Calculated properties

crystal & symmetry & functional & remark & net moment [μB per atom] \\
\hline
tetragonal AsSiZr & P4/nmm & DFT-PBEsol & - & 0.00 \\
monoclinic CO$_{5}$Sb$_{2}$ & Cc & r2SCAN+rVV10 & - & 0.00 \\
trigonal KO$_{6}$SbTe & P312 & DFT (r2SCAN) & - & 0.00 \\
orthorhombic Ga$_{2}$IrLa & Cmcm & DFT (r2SCAN) & - & 0.00 \\
tetragonal Cs$_{2}$Na$_{2}$Se$_{4}$Ti & P4$_{2}$/mcm & r2SCAN+rVV10 & - & 0.00 \\
hexagonal Hg$_{3}$P$_{2}$S$_{12}$W$_{7}$ & P$\bar{6}$ & hybrid DFT (HSE06) & - & 0.00 \\
trigonal GaSSi & P$\bar{3}$m1 & hybrid DFT (HSE06) & - & 0.00 \\
trigonal As$_{2}$Ge$_{2}$S$_{2}$Se$_{3}$ & P$\bar{3}$m1 & optB86b-vdW & - & 0.00 \\
cubic CsI$_{3}$In & Pm$\bar{3}$m & r2SCAN+rVV10 & - & 0.00 \\
rhombohedral RbIBr$_{2}$ (rubidium dibromoiodide) & R$\bar{3}$m & r2SCAN+rVV10 & - & 0.00 \\
trigonal CdSe$_{3}$Sn$_{2}$ & P$\bar{3}$m1 & DFT (r2SCAN) & - & 0.00 \\
orthorhombic Cl$_{2}$PbTe$_{2}$Tl & Cmcm & r2SCAN+rVV10 & - & 0.00 \\
K2LiGaBi2 & Ibam & r2SCAN+rVV10 & - & 0.00 \\
cubic HfLiRh$_{2}$ & Fm$\bar{3}$m & DFT (r2SCAN) & - & 0.00 \\
tetragonal AuTcZn$_{2}$ & P4/mmm & DFT (r2SCAN) & the magnetic order is undecided & 0.00 \\
CsCoTi2O6 & P-31m & DFT (r2SCAN) & - & 0.00 \\